α-Al2O3 [R-3c], Ge on Al's site next to Hf on Al's site, charge +1, spin 1/2, about C3 symmetry by DD-PBE0 on HSE06 geometries (remark: this charge is never the stable one) => spin population summed over all Al atoms 0.01 electrons, spin population summed over all Ge atoms 0.41 electrons, spin population summed over all Hf atoms 0.02 electrons, spin population summed over all O atoms 0.56 electrons